Simulation summary

NaGaGeO4 (I-4, #82), aluminum replacing gallium (Al_Ga), on 1 of 5 sublattice sites | GGA-PBEsol | substitution energy: -2.9 eV
NbPd12Sn3 (P4/mmm, #123), neutral tin on the palladium site (Sn_Pd) (site 2 of 5), supercell size: 32 atoms, reference: pure elements | GGA-PBEsol | formation energy: 2.1 eV
Ta8CrMo11C8N12 (P3m1, #156) | r²SCAN | density of states within about 0.4 eV of the Fermi level: 0.231 states/eV per atom
titanium monosilicide (Cmcm, #63) | r²SCAN | density of states within about 0.4 eV of the Fermi level: 0.435 states/eV per atom
W7Mo5 (C2/m, #12) | EAM (force field) (remark: without LO-TO splitting) | highest zone-center phonon frequency: 268 cm⁻¹
BaAgGa6 (P4/mmm, #123), neutral silver vacancy defect (Vac_Ag), 32-atom simulation cell | HSE (remark: doubtful: the average over energy may be far from the value at the Fermi level itself, and can even change the other way) | density of states within about 0.4 eV of the Fermi level: 0.253 states/eV per atom
LiScI4 (C2/m), Te substituting for I (next to 1 Li and 2 Sc), 1 in 24 | TM | calculated widest gap near the Fermi level: 0.885 eV | calculated gap between filled and empty levels: 0.536 eV
LaCr2Si2C (P4/mmm, #123), neutral silicon on the chromium site (Si_Cr), supercell size: 24 atoms, reference: pure elements | r²SCAN (remark: doubtful: the cells may be in different spin or electronic states, so their differences needn't come from the stated change) | formation energy: 0.9 eV
Pd4Au3Sn (I4/mmm, #139), (100) face, 6.3 Å thick | HSE | density of states within about 0.2 eV of the Fermi level: 0.251 states/eV per atom
Pd3In7 (Im-3m, #229), nickel replacing palladium (Ni_Pd), on 1 of 12 sublattice sites | HSE | density of states within about 0.4 eV of the Fermi level: 0.191 states/eV per atom
Ge5Si (R32), P substituting for Si, 1 in 8 | GGA-PBEsol | calculated gap between filled and empty levels: 0.000 eV
TiIn3 (I4/mmm, #139), (100) face, 4.2 Å thick | LDA (remark: doubtful: it includes the strain energy of another functional's geometry) | surface energy: 1.2 J/m²
SiSbSe3 (R-3, #148) | rVV10 | volume: 27 Å³ per atom
ordered WSe0.5Te1.5 (Pmc2_1, #26) | LDA (remark: doubtful: it includes the strain energy of another functional's geometry) | formation energy: -0.2 eV per atom
Cu4Cd2Si2Te3S5 (Pm) | SevenNet-l3i5+D3(BJ) (machine-learned potential) | formation energy: -0.4 eV per atom
BaRuTeO6 (P312, #149) | HSE | net magnetic moment: 0.2 μB per atom